When *CH3C(C)CC(CH)CH2 → *CH2C(C)CC(CH)CH2 + *H over Ru(10-15) is calculated with harmonic transition-state theory on optB88-vdW//rev-vdW-DF2 (remark: the same calculation in rev-vdW-DF2 missed its lab check on barriers), the lg(k_fwd/s⁻¹) at 200 °C is 9.1, the lg(k_fwd/s⁻¹) at 300 °C is 9.7, the lg(k_fwd/s⁻¹) at 400 °C is 10.1 and the log₁₀(k_−1/s⁻¹), reverse step, per site with θ = 1 for each reacting adsorbate, T = 300 °C is 6.0. When detachment of CH3NCH2 from surface-bound Mo(CH3NCH2), with both CH3NCH2 and Mo staying adsorbed, on Mo(321) is calculated with harmonic transition-state theory on rev-vdW-DF2 (remark: this method missed its lab check on barriers; an earlier saddle may be higher), the lg(k_fwd/s⁻¹) at 200 °C is 10.0, the lg(k_fwd/s⁻¹) at 300 °C is 10.5, the lg(k_fwd/s⁻¹) at 400 °C is 10.8 and the log₁₀(k_−1/s⁻¹), reverse step, per site with θ = 1 for each reacting adsorbate, T = 300 °C is 10.5.